Simulation summary

rhombohedral GeSi8C (R3m), ε_biax = +0.5% in the (10-10) plane / HSE12s / E_strained − E_unstrained: 0.645 meV per atom / average in-plane stress (σ_xx + σ_yy)/2 (tensile > 0): 1.145 GPa
cadmium telluride, uniaxial strain ε = +3% along [110] / r2SCAN+D4 / E_strained − E_unstrained: 3.678 meV per atom / tension-positive uniaxial stress: 1.125 GPa
stannite copper zinc tin sulfide, uniaxial strain ε = +3% along [100] / DFT (PBEsol) / E_strained − E_unstrained: 2.776 meV per atom / tension-positive uniaxial stress: 1.596 GPa
Cd2Sc3InO8 (R-3m), -3.6% biaxial strain in the (0001) plane, other dimensions held / DFT (PBEsol) / E_strained − E_unstrained: 39.42 meV per atom / average in-plane stress (σ_xx + σ_yy)/2 (tensile > 0): -14.40 GPa
rhombohedral Sb2Se2Te (R3m), +2.4% strain along [1-100], no Poisson relaxation / DFT (LDA) / E_strained − E_unstrained: 4.386 meV per atom / tension-positive uniaxial stress: 2.173 GPa
tetragonal Cs4BaSr3Bi4 (I-42m), +1.6% biaxial strain in (001), no Poisson relaxation / DFT (PBEsol) / E_strained − E_unstrained: 2.262 meV per atom / average in-plane stress (σ_xx + σ_yy)/2 (tensile > 0): 0.443 GPa
GeSi4C4Sn (I-4), +1.5% uniaxial strain along [001], other dimensions held / DFT (PBEsol) / E_strained − E_unstrained: 2.555 meV per atom / tension-positive uniaxial stress: 4.159 GPa
Si (C2/m), -1% uniaxial strain along [100] / PET-OMat-S (machine-learned potential) / E_strained − E_unstrained: 0.762 meV per atom / tension-positive uniaxial stress: -1.151 GPa